Q: What does vdW-DF2 give for the PbSnSSe (010) surface (space group Cm) (d_slab = 18.8 Å) (remark: doubtful: it includes the strain energy of another functional's geometry)?
A: The surface formation energy is 0.37 J/m2.

Task: estimate the GGA-PBEsol result for the (100) surface of BaSrSi (space group Pnma) (4.2 Å film).
Answer: surface formation energy 0.51 J/m2

Q: What does r²SCAN give for the Mg5MnPt6 (001) surface (space group Immm) (d_slab = 18.7 Å)?
A: The surface formation energy is 1.58 J/m2.

Q: What does r²SCAN give for the (110) surface of CoB (space group I41/amd) (4.1 Å film)?
A: The surface formation energy is 2.25 J/m2.